Within r2SCAN, Y2Pt2BiSb (space group Pm) is found to have an Y 4d PDOS per atom integrated over occupied states of 2.1, an yttrium 4d band centre (filled states only, Fermi level at zero) of -3.07 eV, a Pt 5d PDOS per atom integrated over occupied states of 9.0, a platinum 5d band centre (filled states only, Fermi level at zero) of -3.87 eV, a Bi 6s PDOS per atom integrated over occupied states of 1.7 and a bismuth 6s band centre (filled states only, Fermi level at zero) of -11.82 eV. Within r2SCAN, La2Pd4AgGa3 (space group P-4m2) is found to have a formation enthalpy of -0.76 eV/atom.